Calculated properties

According to B2GP-PLYP-D3(BJ)//ωB97X-D3(BJ), the loss of GeH3 from Ta(GeH3)Cl4 to give TaCl4 in the gas phase (remark: not checked against measurements) has a BDE at 0 K of 2.04 eV.
At the PBEsol + Landauer transport level, H at the Σ3 (111)[1-10] symmetric tilt grain boundary (coherent twin) in fcc Rh (interstitial, 1.33 solute atoms per nm²) (remark: the same calculation in r2SCAN missed its lab check on pure metals' clean boundaries; the solute hardly binds there; the solute's site lies off the boundary plane; may not be converged) shows a ΔRA relative to the clean boundary of 0.0027 fΩ m², a resistance–area product (RA) of 0.0807 fΩ m², a mean probability of electron backscattering at the interface of 15.1 % and a Landauer conductance per unit cross-sectional area of 1.867 ×10¹⁵ S/m².